Relaxed structures from a DFT study of La on Al's site in InAl3P4 (P-43m)

They can include metastable forms and reference structures, such as a clean host or a free molecule. Learned potentials proposed many of the starting structures, and made any amorphous part.

A periodic cell (Al17In6LaP24, charge +2), relaxed in r2SCAN with forces of up to 0.14 eV/Å left:
48
Lattice="-5.5794 -5.5794 5.5794 -5.5794 5.5794 5.5794 -5.5794 0 -11.1589" pbc="T T T"
P -9.672 -1.535 -7.028
P -7.125 1.369 -6.991
Al -8.323 -2.874 -5.58
In -5.564 -0.033 -5.617
Al -8.427 2.704 -5.568
In -11.159 5.564 -5.537
P -9.649 -4.164 -4.138
P -7.003 -1.493 -4.141
P -9.734 1.361 -4.078
P -12.604 4.086 -4.106
Al -2.788 -0.053 -2.792
Al -8.21 0.04 -2.811
Al -11.163 2.752 -2.786
Al -5.581 -2.793 -2.745
La -11.207 -2.176 -2.74
P -7.041 -4.158 -1.458
P -12.591 1.355 -1.496
P -9.703 4.082 -1.48
P -4.115 -1.477 -1.444
P -6.964 1.48 -1.425
P -9.274 -1.174 -1.06
In -5.564 -0.037 0.015
Al -8.366 2.792 -0.028
Al -8.232 -2.896 0.137
In -11.181 0.045 0.135
P -12.649 -1.515 1.434
P -7.035 4.099 1.446
P -9.699 -4.182 1.454
P -6.982 -1.431 1.537
P -4.114 1.424 1.46
P -9.678 1.505 1.487
Al -11.152 -2.812 2.727
Al -5.605 -2.812 2.843
Al -2.794 -0.056 2.787
Al -13.957 -0.034 2.784
Al -8.368 0.013 2.787
Al -5.568 2.783 2.753
P -9.76 -1.443 4.023
P -7.042 -4.186 4.121
P -7.059 1.491 4.105
P -4.145 4.091 4.137
Al -8.506 -2.895 5.43
In -5.533 0.023 5.452
In -11.165 -0.043 5.551
Al -8.366 2.793 5.609
P -7.463 -1.168 6.63
P -9.788 1.493 6.997
Al -8.54 0.06 8.371

A periodic cell (Al17In6LaP24, charge +2, atomic moments summing to 1.1 μB), relaxed in r2SCAN with forces of up to 0.16 eV/Å left:
48
Lattice="-5.5794 -5.5794 5.5794 -5.5794 5.5794 5.5794 -5.5794 0 -11.1589" pbc="T T T"
P -7.397 1.009 -6.635
Al -8.372 -2.839 -5.534
In -5.418 -0.101 -5.52
Al -8.498 2.771 -5.443
P -9.704 -4.126 -4.073
P -7.025 -1.479 -4.108
P -12.587 4.107 -4.13
P -9.77 1.411 -4.02
Al -8.27 0.044 -2.768
Al -2.756 -0.023 -2.806
Al -11.205 2.79 -2.737
La -11.658 -2.572 -2.549
P -7.007 -4.129 -1.483
P -15.236 -1.474 -1.466
P -4.085 -1.454 -1.472
P -6.946 1.485 -1.458
P -9.653 4.087 -1.492
P -12.625 1.421 -1.433
P -9.484 -1.344 -1.338
Al -8.269 -2.802 0.025
In -16.697 0.013 0.024
In -11.091 0.036 0.028
In -5.538 -0.018 -0.019
Al -8.311 2.786 -0.027
P -9.647 -4.12 1.447
P -12.597 -1.469 1.398
P -9.661 1.499 1.445
P -7 4.125 1.434
P -6.997 -1.417 1.464
P -4.073 1.448 1.467
Al -11.148 -2.792 2.724
Al -5.652 -2.801 2.79
Al -2.881 -0.158 2.757
Al -13.921 -0.001 2.762
Al -8.345 0.028 2.755
Al -11.111 2.785 2.806
Al -5.549 2.805 2.757
P -9.729 -1.425 4.015
P -7.033 -4.161 4.125
P -4.167 -1.569 4.145
P -7.026 1.497 4.085
Al -8.476 -2.834 5.436
In -11.14 -0.015 5.534
In -5.498 0.051 5.493
Al -8.346 2.805 5.569
P -7.428 -1.083 6.634
P -9.776 1.531 6.981
Al -8.505 0.144 8.369

A periodic cell (Al17In6LaP24, charge -2), relaxed in r2SCAN with forces of up to 0.18 eV/Å left:
48
Lattice="-5.5794 -5.5794 5.5794 -5.5794 5.5794 5.5794 -5.5794 0 -11.1589" pbc="T T T"
P -7.37 1.103 -6.689
Al -8.308 -2.807 -5.555
In -11.113 -5.53 -5.522
In -5.497 -0.08 -5.527
Al -8.47 2.763 -5.494
P -9.535 -4.191 -4.134
P -6.988 -1.486 -4.076
P -12.605 4.125 -4.117
P -9.759 1.438 -4.023
La -11.614 -2.735 -2.79
Al -8.283 0.011 -2.77
Al -2.761 -0.021 -2.814
Al -11.196 2.789 -2.758
P -15.26 -1.453 -1.464
P -4.093 -1.461 -1.464
P -6.97 1.48 -1.464
P -9.668 4.11 -1.487
P -6.978 -4.153 -1.43
P -9.5 -1.41 -1.384
P -12.602 1.442 -1.441
Al -8.26 -2.779 0.038
In -11.097 -0.049 -0.034
In -5.537 0.007 -0.007
Al -8.333 2.796 -0.02
P -9.648 -4.123 1.442
P -12.59 -1.496 1.403
P -9.693 1.479 1.434
P -7.005 4.136 1.414
P -7.002 -1.404 1.483
P -4.083 1.455 1.471
Al -11.145 -2.789 2.728
Al -5.655 -2.799 2.818
Al -2.858 -0.11 2.815
Al -13.848 -0.049 2.785
Al -8.359 0.04 2.768
Al -11.132 2.771 2.821
Al -5.559 2.813 2.755
P -9.723 -1.463 4.018
P -7.05 -4.166 4.135
P -7.022 1.514 4.074
P -4.18 -1.564 4.161
Al -8.424 -2.81 5.49
In -5.53 0.074 5.515
In -11.075 -0.012 5.565
Al -8.339 2.783 5.585
P -7.423 -1.073 6.665
P -9.775 1.56 7.037
Al -8.455 0.133 8.364

A periodic cell (Al17In6LaP24, charge -2, atomic moments summing to 0.4 μB), relaxed in r2SCAN with forces of up to 0.17 eV/Å left:
48
Lattice="-5.5794 -5.5794 5.5794 -5.5794 5.5794 5.5794 -5.5794 0 -11.1589" pbc="T T T"
P -7.032 -1.437 -9.683
P -7.418 1.12 -6.691
In -11.137 -5.554 -5.557
Al -8.31 -2.804 -5.562
In -5.52 -0.047 -5.554
Al -8.512 2.767 -5.479
P -9.583 -4.168 -4.166
P -6.986 -1.477 -4.082
P -9.78 1.438 -4.014
Al -2.791 -0.009 -2.796
Al -8.27 0.057 -2.781
Al -11.201 2.794 -2.745
La -11.487 -2.696 -2.599
P -12.615 1.431 -1.455
P -6.971 1.517 -1.458
P -9.679 4.125 -1.485
P -7.004 -4.142 -1.432
P -4.109 -1.45 -1.445
P -9.414 -1.312 -1.292
In -11.096 0.024 0.002
In -5.574 0.004 -0.008
Al -8.35 2.808 -0.019
Al -8.254 -2.786 0.07
P -9.678 -4.112 1.448
P -12.611 -1.473 1.391
P -7.029 4.152 1.434
P -6.99 -1.413 1.517
P -9.682 1.502 1.463
P -4.123 1.463 1.46
Al -11.159 -2.763 2.725
Al -5.633 -2.799 2.832
Al -2.893 -0.093 2.799
Al -13.892 -0.008 2.773
Al -8.35 0.046 2.788
Al -11.141 2.779 2.83
Al -5.584 2.823 2.763
P -9.738 -1.433 4.023
P -7.071 -4.145 4.137
P -7.025 1.518 4.102
P -4.163 -1.553 4.16
Al -8.466 -2.784 5.487
In -5.54 0.045 5.524
In -11.112 -0.011 5.568
Al -8.349 2.814 5.592
P -7.347 -1.184 6.726
P -9.766 1.537 7.027
Al -8.454 0.087 8.337
P -9.697 -1.452 9.692

A periodic cell (Al17In6LaP24, charge -1, atomic moments summing to 0.2 μB), relaxed in r2SCAN with forces of up to 0.18 eV/Å left:
48
Lattice="-5.5794 -5.5794 5.5794 -5.5794 5.5794 5.5794 -5.5794 0 -11.1589" pbc="T T T"
P -7.028 -1.455 -9.694
P -7.351 1.118 -6.719
Al -8.308 -2.815 -5.563
In -5.513 -0.079 -5.527
Al -8.466 2.753 -5.498
P -9.538 -4.223 -4.165
P -6.996 -1.49 -4.078
P -9.757 1.433 -4.036
La -11.523 -2.722 -2.767
Al -8.278 0.03 -2.773
Al -2.766 -0.018 -2.8
Al -11.185 2.791 -2.76
P -15.255 -1.463 -1.474
P -4.102 -1.458 -1.46
P -12.601 1.438 -1.456
P -6.965 1.489 -1.461
P -9.67 4.109 -1.476
P -6.992 -4.154 -1.437
P -9.476 -1.365 -1.347
Al -8.267 -2.789 0.042
In -16.696 0.009 0.024
In -11.102 -0.01 -0.01
In -5.548 0 -0.005
Al -8.334 2.794 -0.017
P -9.655 -4.132 1.442
P -12.587 -1.498 1.399
P -9.686 1.486 1.448
P -7.01 4.138 1.424
P -7.005 -1.413 1.488
P -4.091 1.453 1.463
Al -11.142 -2.793 2.725
Al -5.648 -2.793 2.821
Al -13.858 -0.053 2.783
Al -2.871 -0.11 2.812
Al -8.355 0.038 2.776
Al -11.139 2.769 2.822
Al -5.561 2.813 2.752
P -9.732 -1.449 4.022
P -7.049 -4.157 4.142
P -7.019 1.517 4.078
P -4.175 -1.556 4.165
Al -8.446 -2.793 5.483
In -5.542 0.067 5.513
In -11.098 -0.012 5.566
Al -8.348 2.796 5.582
P -7.398 -1.109 6.69
P -9.777 1.552 7.028
Al -8.463 0.121 8.351

A periodic cell (Al17In6LaP24, charge +1, atomic moments summing to 0.5 μB), relaxed in r2SCAN with forces of up to 0.16 eV/Å left:
48
Lattice="-5.5794 -5.5794 5.5794 -5.5794 5.5794 5.5794 -5.5794 0 -11.1589" pbc="T T T"
P -9.73 -1.525 -6.964
P -7.104 1.337 -6.998
Al -8.22 -2.81 -5.68
In -5.59 -0.043 -5.557
Al -8.373 2.717 -5.587
P -9.26 -4.639 -4.553
P -7.051 -1.496 -4.08
P -9.687 1.41 -4.111
P -12.639 4.07 -4.081
La -10.778 -2.836 -3.02
Al -2.799 -0.051 -2.76
Al -5.506 2.738 -2.777
Al -11.113 2.763 -2.812
Al -5.577 -2.805 -2.741
Al -8.279 0.068 -2.742
P -12.542 1.385 -1.516
P -7.056 -4.154 -1.445
P -4.136 -1.477 -1.413
P -6.971 1.492 -1.415
P -9.7 4.083 -1.442
P -9.451 -1.253 -1.201
In -5.603 -0.044 0.031
Al -8.367 2.768 0.031
Al -8.295 -2.819 0.104
In -11.156 0.017 0.077
P -12.533 -1.591 1.425
P -9.679 -4.185 1.466
P -7.013 -1.468 1.546
P -4.14 1.393 1.478
P -9.708 1.472 1.509
P -7.039 4.097 1.481
Al -13.799 -0.188 2.832
Al -2.842 -0.067 2.831
Al -8.38 -0.007 2.819
Al -5.598 2.731 2.774
Al -5.601 -2.821 2.852
P -9.717 -1.458 4.123
P -7.055 1.453 4.14
P -4.116 4.039 4.088
P -7.069 -4.152 4.161
In -5.68 5.419 5.494
Al -8.451 -2.822 5.581
In -11.175 -0.04 5.601
In -5.615 0.009 5.582
Al -8.399 2.755 5.609
P -7.232 -1.354 6.944
P -9.771 1.462 7.055
Al -8.452 0.024 8.369

A periodic cell (Al17In6LaP24), relaxed in r2SCAN:
48
Lattice="-5.5794 -5.5794 5.5794 -5.5794 5.5794 5.5794 -5.5794 0 -11.1589" pbc="T T T"
P -7.322 1.161 -6.799
Al -8.333 -2.847 -5.584
In -5.567 -0.097 -5.543
Al -8.481 2.727 -5.519
P -9.571 -4.287 -4.224
P -7.033 -1.513 -4.085
P -9.767 1.405 -4.062
Al -8.285 0.039 -2.775
Al -2.796 -0.035 -2.806
Al -11.188 2.766 -2.775
La -11.318 -2.69 -2.713
P -7.038 -4.162 -1.458
P -4.126 -1.466 -1.454
P -12.614 1.41 -1.482
P -6.974 1.496 -1.469
P -9.698 4.092 -1.475
P -9.432 -1.278 -1.25
In -11.138 0.031 0.039
In -5.587 -0.02 -0.009
Al -8.358 2.778 -0.018
Al -8.281 -2.808 0.059
P -9.686 -4.161 1.422
P -12.6 -1.524 1.393
P -4.124 1.425 1.446
P -7.029 4.12 1.424
P -7.007 -1.447 1.506
P -9.701 1.488 1.473
Al -11.142 -2.806 2.721
Al -5.588 2.783 2.742
Al -5.639 -2.816 2.825
Al -13.897 -0.075 2.768
Al -2.894 -0.115 2.803
Al -8.367 0.014 2.776
Al -11.163 2.768 2.827
P -9.745 -1.455 4.029
P -7.077 -4.169 4.13
P -7.04 1.495 4.084
P -4.131 4.083 4.09
P -4.182 -1.557 4.163
Al -8.476 -2.804 5.483
In -11.145 -0.025 5.55
In -5.592 0.028 5.513
Al -8.377 2.785 5.579
In -5.589 5.527 5.556
P -7.352 -1.22 6.754
P -9.786 1.506 7.019
P -7.051 4.103 7.045
Al -8.483 0.067 8.332

A periodic cell (Al17In6LaP24, charge -1, atomic moments summing to 0.2 μB), relaxed in r2SCAN with forces of up to 0.15 eV/Å left:
48
Lattice="-5.5794 -5.5794 5.5794 -5.5794 5.5794 5.5794 -5.5794 0 -11.1589" pbc="T T T"
P -7.047 -1.456 -9.69
P -9.75 -1.536 -6.981
P -7.303 1.202 -6.824
Al -8.288 -2.815 -5.604
In -5.556 -0.06 -5.552
Al -8.456 2.762 -5.54
P -9.466 -4.315 -4.271
P -7.021 -1.478 -4.09
P -9.745 1.436 -4.075
Al -5.573 -2.792 -2.756
La -11.235 -2.73 -2.772
Al -2.789 -0.014 -2.792
Al -8.27 0.07 -2.781
Al -11.167 2.792 -2.788
P -12.583 1.436 -1.494
P -6.964 1.519 -1.459
P -9.686 4.118 -1.48
P -7.018 -4.145 -1.445
P -4.123 -1.451 -1.447
P -9.399 -1.262 -1.255
In -11.132 0.02 0.013
In -5.592 -0.005 -0.001
Al -8.356 2.802 -0.015
Al -8.259 -2.79 0.072
P -9.671 -4.139 1.436
P -12.573 -1.522 1.393
P -7.033 4.133 1.442
P -7.003 -1.423 1.524
P -4.13 1.438 1.453
P -9.699 1.498 1.465
Al -11.121 -2.789 2.737
Al -5.629 -2.796 2.84
Al -13.846 -0.084 2.777
Al -2.887 -0.093 2.802
Al -8.37 0.041 2.788
Al -5.582 2.793 2.757
P -9.736 -1.433 4.048
P -7.067 -4.147 4.145
P -7.042 1.506 4.102
P -4.131 4.109 4.097
Al -8.471 -2.798 5.504
In -5.589 0.043 5.539
In -11.137 -0.009 5.576
Al -8.377 2.795 5.593
In -5.58 5.553 5.572
P -7.352 -1.214 6.787
P -9.78 1.527 7.036
Al -8.466 0.087 8.355

A periodic cell (Al17In6LaP24, charge +2, atomic moments summing to 1.1 μB), relaxed in r2SCAN with forces of up to 0.12 eV/Å left:
48
Lattice="-5.5794 -5.5794 5.5794 -5.5794 5.5794 5.5794 -5.5794 0 -11.1589" pbc="T T T"
P -7.223 1.249 -6.908
Al -8.325 -2.839 -5.577
In -5.537 -0.056 -5.585
Al -8.434 2.748 -5.554
In -11.166 5.552 -5.559
P -9.591 -4.234 -4.168
P -7.011 -1.488 -4.122
P -9.734 1.411 -4.079
P -12.619 4.091 -4.116
Al -2.788 -0.041 -2.791
Al -8.21 0.089 -2.823
Al -11.167 2.787 -2.784
La -11.26 -2.459 -2.712
P -7.02 -4.163 -1.472
P -4.12 -1.47 -1.453
P -12.594 1.41 -1.486
P -9.683 4.085 -1.477
P -6.946 1.508 -1.441
P -9.298 -1.151 -1.136
In -5.569 -0.023 -0.006
Al -8.345 2.792 -0.017
Al -8.241 -2.872 0.08
In -11.175 0.058 0.088
P -9.674 -4.165 1.437
P -12.596 -1.52 1.417
P -6.999 -1.431 1.501
P -4.131 1.42 1.472
P -9.671 1.495 1.477
P -7.031 4.112 1.45
Al -11.116 -2.809 2.73
Al -5.636 -2.819 2.836
Al -13.901 -0.066 2.781
Al -2.857 -0.102 2.782
Al -8.366 0.007 2.785
Al -11.15 2.783 2.818
Al -5.577 2.79 2.763
P -7.059 -4.175 4.142
P -4.147 -1.551 4.147
P -9.735 -1.437 4.062
P -7.056 1.489 4.101
P -4.13 4.1 4.118
Al -8.496 -2.876 5.482
In -5.525 0.049 5.479
In -11.161 -0.027 5.571
Al -8.38 2.794 5.59
P -7.447 -1.117 6.662
P -9.791 1.514 7.008
Al -8.524 0.104 8.387

A periodic cell (Al17In6LaP24, charge +1, atomic moments summing to 0.5 μB), relaxed in r2SCAN with forces of up to 0.13 eV/Å left:
48
Lattice="-5.5794 -5.5794 5.5794 -5.5794 5.5794 5.5794 -5.5794 0 -11.1589" pbc="T T T"
P -9.695 -1.532 -7.002
P -7.165 1.322 -6.957
Al -8.317 -2.86 -5.578
In -5.556 -0.042 -5.601
Al -8.437 2.717 -5.566
In -11.17 5.551 -5.554
P -9.612 -4.215 -4.167
P -7.006 -1.486 -4.127
P -9.735 1.38 -4.08
P -12.619 4.088 -4.106
Al -5.574 -2.788 -2.752
Al -2.789 -0.04 -2.791
Al -8.222 0.056 -2.797
Al -11.164 2.76 -2.786
La -11.204 -2.309 -2.748
P -7.023 -4.158 -1.46
P -12.591 1.378 -1.488
P -9.693 4.084 -1.478
P -4.12 -1.465 -1.441
P -6.958 1.501 -1.446
P -9.292 -1.192 -1.104
In -5.584 -0.028 0.007
Al -8.357 2.788 -0.018
Al -8.225 -2.868 0.122
In -11.159 0.042 0.104
P -9.685 -4.169 1.444
P -12.628 -1.517 1.413
P -7.033 4.118 1.437
P -6.983 -1.44 1.539
P -4.135 1.423 1.46
P -9.685 1.5 1.484
Al -11.141 -2.801 2.72
Al -13.922 -0.051 2.781
Al -2.829 -0.068 2.792
Al -8.367 0.014 2.787
Al -5.582 2.793 2.753
Al -5.607 -2.804 2.851
P -9.753 -1.446 4.028
P -7.053 -4.172 4.134
P -7.048 1.493 4.097
P -4.144 4.097 4.123
Al -8.513 -2.869 5.452
In -5.562 0.032 5.476
In -11.148 -0.032 5.56
Al -8.373 2.789 5.594
P -7.447 -1.182 6.668
P -9.784 1.507 7.016
Al -8.519 0.068 8.365

A periodic cell (Al35In12LaP48, charge +1, atomic moments summing to 0.5 μB), relaxed in r2SCAN:
96
Lattice="5.5794 11.1589 5.5794 5.5794 5.5794 -11.1589 -5.5794 11.1589 -5.5794" pbc="T T T"
Al 0.016 13.956 -13.955
P 4.11 12.615 -12.605
P 1.466 15.33 -12.642
In 0.018 11.172 -11.179
Al 2.81 13.976 -11.167
In 5.579 11.173 -11.145
In 0.025 16.69 -11.066
Al 2.856 19.562 -11.14
P 4.033 9.766 -9.759
P 1.478 12.638 -9.742
P -1.467 15.24 -9.672
P 4.148 15.295 -9.715
P 1.486 18.219 -9.709
P 4.171 20.875 -9.685
La 5.643 7.902 -8.384
Al 0.008 8.371 -8.374
Al 2.777 11.188 -8.385
Al 0.067 13.954 -8.402
Al 5.6 13.953 -8.38
Al 2.817 16.742 -8.38
Al 0.015 19.539 -8.374
Al 5.6 19.523 -8.375
Al 2.805 22.323 -8.381
P -1.376 12.608 -7.119
P 4.135 12.623 -7.059
P 1.487 15.289 -7.052
P 4.137 18.201 -7.052
P 7.029 20.863 -7.058
P 1.459 9.716 -7.046
P 7.173 9.792 -6.969
P 7.048 15.29 -7.041
P 1.472 20.872 -7.046
P 4.134 23.789 -7.05
P 3.757 6.767 -6.711
Al -2.639 14.018 -5.719
In -0.005 5.581 -5.576
In 0.021 11.175 -5.588
In 5.6 11.181 -5.597
Al 2.808 13.945 -5.595
Al 8.383 13.962 -5.59
In 5.582 16.739 -5.592
In 0.032 16.752 -5.61
Al 2.809 19.533 -5.599
Al 8.344 19.552 -5.6
Al 2.79 25.087 -5.586
Al 2.681 8.428 -5.472
P -3.689 12.305 -4.516
P -1.359 9.623 -4.16
P 4.152 20.863 -4.151
P 1.418 7.011 -4.068
P 4.146 9.72 -4.132
P 1.475 12.62 -4.131
P 7.056 12.631 -4.128
P -1.42 15.305 -4.143
P 4.133 15.275 -4.142
P 9.724 15.32 -4.115
P 1.488 18.191 -4.148
P 7.04 18.193 -4.128
Al 0.012 2.795 -2.804
Al -2.785 5.576 -2.791
Al 2.801 5.582 -2.781
Al -2.626 11.065 -2.807
Al 2.791 11.151 -2.796
Al 5.547 13.906 -2.81
Al 0.026 13.959 -2.807
Al 8.246 16.649 -2.789
Al 2.802 16.724 -2.807
Al -2.732 16.775 -2.79
Al 0.03 19.518 -2.832
Al 2.821 22.315 -2.826
Al 0.015 8.338 -2.738
P 1.454 4.137 -1.463
P 4.136 7.047 -1.471
P 1.47 9.701 -1.452
P -1.435 12.626 -1.473
P 4.105 12.602 -1.46
P 1.465 15.291 -1.46
P -1.413 18.235 -1.464
P 4.136 18.181 -1.479
P 1.513 20.815 -1.512
P 6.965 15.21 -1.438
In 0 22.247 -0.124
Al 2.804 8.369 -0.002
In 0.026 11.169 -0.004
In 5.586 11.162 -0.015
Al 2.795 13.953 -0.005
In 0.014 16.753 -0.007
Al 2.816 19.496 -0.009
P 4.144 9.703 1.444
P 1.479 7.037 1.457
P 1.477 12.618 1.453
P 7.042 12.608 1.456
P 4.125 15.284 1.454
P 1.472 18.203 1.459
Al 2.803 11.151 2.776
P 4.123 12.633 4.112

A periodic cell (Al17In6LaP24), relaxed in r2SCAN with forces of up to 0.18 eV/Å left:
48
Lattice="-5.5794 -5.5794 5.5794 -5.5794 5.5794 5.5794 -5.5794 0 -11.1589" pbc="T T T"
P -7.324 1.215 -6.807
Al -8.336 -2.81 -5.601
In -5.59 -0.053 -5.519
Al -8.491 2.769 -5.527
P -9.558 -4.278 -4.244
P -7.068 -1.477 -4.078
P -9.781 1.446 -4.06
Al -2.814 0.006 -2.793
Al -8.304 0.085 -2.765
Al -11.199 2.815 -2.782
Al -5.612 -2.774 -2.742
La -11.269 -2.687 -2.731
P -12.621 1.46 -1.488
P -9.723 4.131 -1.455
P -7.066 -4.131 -1.449
P -4.153 -1.428 -1.447
P -6.991 1.537 -1.45
P -9.458 -1.223 -1.234
In -5.606 0.019 0.006
In -11.19 0.063 0.048
Al -8.388 2.809 -0.001
Al -8.303 -2.767 0.063
P -9.702 -4.117 1.435
P -12.619 -1.501 1.412
P -7.058 4.154 1.438
P -7.025 -1.41 1.517
P -1.491 -1.43 1.464
P -9.739 1.523 1.485
P -4.141 1.468 1.451
Al -11.154 -2.772 2.742
Al -5.611 2.812 2.746
Al -5.65 -2.777 2.835
Al -13.903 -0.065 2.78
Al -2.911 -0.069 2.804
Al -8.394 0.054 2.78
P -9.762 -1.41 4.048
P -7.087 -4.131 4.142
P -7.069 1.532 4.092
P -4.15 4.109 4.087
P -4.195 -1.51 4.172
Al -8.487 -2.765 5.496
In -5.611 0.077 5.519
In -5.602 5.545 5.542
In -11.171 0.013 5.572
Al -8.402 2.824 5.587
P -7.358 -1.191 6.786
P -9.801 1.54 7.029
Al -8.495 0.098 8.353

A periodic cell (Al35In12LaP48), relaxed in r2SCAN:
96
Lattice="5.5794 11.1589 5.5794 5.5794 5.5794 -11.1589 -5.5794 11.1589 -5.5794" pbc="T T T"
Al 0 13.947 -13.947
P 4.088 12.635 -12.631
P 1.455 15.293 -12.62
Al 2.781 13.957 -11.159
In -0.004 16.69 -11.106
Al 2.872 19.536 -11.099
P 3.873 9.903 -9.913
P 7.043 12.603 -9.689
P 1.411 12.666 -9.721
P -1.481 15.258 -9.673
P 4.129 15.277 -9.708
P 1.465 18.195 -9.71
P 7.042 18.172 -9.692
P 4.168 20.868 -9.658
Al 2.707 11.217 -8.387
Al 5.579 13.941 -8.369
Al -0.003 13.965 -8.374
Al 2.79 16.724 -8.374
Al 0.001 19.513 -8.369
Al 5.581 19.504 -8.369
Al 2.792 22.312 -8.357
La 5.544 8.356 -8.333
P -1.409 12.6 -7.083
P 6.993 20.862 -7.079
P 1.457 9.693 -7.035
P 4.115 12.603 -7.048
P 1.461 15.277 -7.037
P 7.035 15.268 -7.033
P 4.12 18.175 -7.044
P 9.696 18.189 -7.032
P 1.456 20.851 -7.038
P 4.115 23.784 -7.034
P 3.838 6.796 -6.813
P 7.292 9.911 -6.835
In 0.002 11.153 -5.584
Al -2.709 13.931 -5.634
Al 2.787 13.935 -5.582
Al 8.379 13.951 -5.574
In 0.013 16.733 -5.579
In 5.575 16.723 -5.581
Al 2.8 19.516 -5.59
Al 8.29 19.526 -5.643
In 5.577 22.321 -5.589
Al 2.695 8.341 -5.501
In 5.581 11.205 -5.536
P -3.888 12.425 -4.304
P 1.402 7.008 -4.052
P -1.406 9.653 -4.14
P 4.13 9.678 -4.141
P 1.467 12.594 -4.122
P 7.044 12.642 -4.087
P -1.442 15.277 -4.121
P 4.118 15.267 -4.13
P 9.704 15.29 -4.114
P 1.479 18.181 -4.134
P 7.032 18.178 -4.122
P 4.137 20.849 -4.139
Al 2.78 5.562 -2.771
Al -0.012 8.357 -2.76
Al -2.71 11.088 -2.802
Al 2.787 11.121 -2.793
Al 0.011 13.933 -2.793
Al 5.534 13.916 -2.775
Al 8.267 16.641 -2.773
Al 2.789 16.716 -2.79
Al -2.692 16.804 -2.777
Al 0.049 19.541 -2.813
Al 5.581 19.517 -2.791
Al 2.812 22.307 -2.803
P 4.124 7.023 -1.456
P -1.451 12.608 -1.458
P 4.09 12.584 -1.454
P 4.125 18.176 -1.468
P -1.388 18.257 -1.452
P 1.492 20.845 -1.48
P 1.452 4.104 -1.436
P 1.457 9.686 -1.442
P 6.958 15.213 -1.428
P 1.452 15.269 -1.45
In 0.001 5.628 -0.043
Al 2.796 8.354 0.007
In 0.007 11.154 0.001
In 5.577 11.152 -0.007
Al 2.78 13.932 0.008
Al 8.353 13.931 0.013
In 0.008 16.74 0.003
In 5.565 16.733 0.017
Al 2.804 19.51 -0.006
In 0.007 22.274 -0.044
P 4.134 9.692 1.452
P 7.029 12.595 1.466
P 4.114 15.264 1.463
P 1.461 18.201 1.457
Al 2.799 11.136 2.794
Al 5.578 13.937 2.794
Al 2.782 16.728 2.78

A periodic cell (Al17In6LaP24, charge +1, atomic moments summing to 0.5 μB), relaxed in r2SCAN with forces of up to 0.12 eV/Å left:
48
Lattice="-5.5794 -5.5794 5.5794 -5.5794 5.5794 5.5794 -5.5794 0 -11.1589" pbc="T T T"
P -7.422 1.089 -6.754
Al -8.371 -2.819 -5.576
In -5.537 -0.111 -5.546
Al -8.524 2.779 -5.516
P -9.636 -4.2 -4.161
P -7.035 -1.492 -4.096
P -9.782 1.427 -4.066
Al -5.558 -2.783 -2.751
Al -2.793 -0.015 -2.822
Al -8.225 0.134 -2.842
Al -11.207 2.798 -2.772
La -11.205 -2.704 -2.286
P -7.015 -4.154 -1.481
P -4.114 -1.443 -1.461
P -12.64 1.443 -1.476
P -6.933 1.545 -1.474
P -9.683 4.105 -1.499
P -9.275 -1.087 -1.152
In -5.57 0.008 -0.021
In -0.032 0 0.004
Al -8.336 2.811 -0.027
Al -8.207 -2.804 0.063
In -11.153 0.131 0.063
P -9.686 -4.116 1.389
P -12.577 -1.499 1.364
P -7.024 4.128 1.439
P -1.484 -1.468 1.455
P -6.97 -1.42 1.505
P -9.655 1.52 1.486
P -4.141 1.45 1.454
Al -11.096 -2.751 2.732
Al -2.946 -0.136 2.747
Al -13.904 -0.04 2.735
Al -5.621 -2.842 2.821
Al -8.343 0.022 2.796
Al -5.59 2.787 2.782
P -7.087 -4.156 4.123
P -9.691 -1.435 4.076
P -7.028 1.471 4.127
P -4.149 4.127 4.118
P -4.201 -1.553 4.158
Al -8.422 -2.798 5.542
In -11.138 -0.023 5.563
In -5.609 -0.023 5.567
Al -8.377 2.785 5.571
P -7.189 -1.383 6.943
P -9.749 1.485 7.015
Al -8.446 0.03 8.333
